{"compound": "amorphous Si2N2O with 1.7 NH2, 3.4 OH and 3.4 NH per nm²", "system": "Cl atom (no bond to the surface; accepting 2 H bonds from N, accepting an H bond from O) of reacted HCl (split into Cl (with no bond to the surface) and H (on N)), adsorbate coverage of 0.85 per nm²", "method": "r2SCAN+rVV10", "remark": "one small patch, and a learned potential made the glass; the surface is metastable, as it has a lower form; other products may be lower", "minimum H-to-acceptor distance in H-bonds accepted from nitrogen donors [angstrom]": 1.91, "H···acceptor distance of the hydrogen bond accepted from O [angstrom]": 2.32, "height above the topmost non-hydrogen atom of the adsorbate-free surface [angstrom]": 0.1}